1. Ca2Sc2Bi2P (space group I4/mmm): r2SCAN+rVV10 principal component of the electric field gradient at the calcium site -3.54 ×10²¹ V/m², calcium electric field gradient (EFG) asymmetry parameter 0.00, magnitude of e²qQ/h at the Ca site 3.49 MHz, max. NQR freq. (Ca) 0.749 MHz, principal component of the electric field gradient at the scandium site -9.53 ×10²¹ V/m², scandium electric field gradient (EFG) asymmetry parameter 0.25
2. Hf4GeSe5 (space group C2/m): DFT-r2SCAN DOS(EF) (with SOC) 0.30 per eV per atom
3. Pu(OH)2Br (space group P2_1/m): DFT-r2SCAN Pu-projected spin moment magnitude from a calculation with spin-orbit coupling 4.32 μB
4. Mg8InBi6 (space group R-3): r2SCAN+rVV10 (remark: metallic, and in good metals electrons carry most of the heat) K/μ 2.52, speed of sound (longitudinal) 3.18 km s⁻¹, sound velocity vT (shear mode) 1.62 km s⁻¹, mean sound speed 1.82 km s⁻¹, T_Debye 178 K, minimum lattice thermal conductivity κ_min 0.39 W/(m·K)